Computed values

crystal  case  method  remark  shortest bond length Si-O [Å]  longest bond length Si-O [Å]  bond length Si-O (to the adsorbate) [Å]
dried a-SiO<sub>2</sub> with strained, exposed Si atoms and 1.4 free OH groups per nm²  surface Si atom (bonded to 3 O, and to O of the adsorbate; 1.5 Å below the adsorbate-free surface's top heavy atom) beside reacted HCOOH (split into CHO2 (on Si) and H (on O)), coverage 0.69 × 10¹⁴ cm⁻²  r2SCAN+rVV10  one small patch, and a learned potential made the glass; the surface is metastable, as it has a lower form; other products may be lower  1.61  1.62  1.68